Computed values

Calculations on Ca3Pt2Ge3 (Cmcm) with PBEsol yield a formation energy of -0.87 eV per atom.

With r²SCAN, we obtain for YTaN2 (Pnma) a density of 9.86 g/cm³, an energy above competing phases of 26 meV/atom, a cohesive energy of 7.05 eV/atom and a states at Fermi level of 0.10 per eV per atom.